Simulation summary

## orthorhombic CsFeBr4 (space group Pnma)
r²SCAN+U+rVV10 results
formation energy: -1.18 eV/atom